CoSi₆₄ in R3̄m, no. 166
functional: DFT (r2SCAN)
saturation magnetization: 0.009 T

K₂HfB₂O₆ in R3̄m, no. 166
functional: DFT (r2SCAN)
Vzz at the K nucleus: 1.72 ×10²¹ V/m²
EFG asymmetry parameter η at the K site: 0.00
magnitude of the K quadrupole coupling constant: 2.50 MHz
highest NQR transition frequency for K: 1.25 MHz
Vzz at the Hf nucleus: 3.59 ×10²¹ V/m²
EFG asymmetry parameter η at the Hf site: 0.00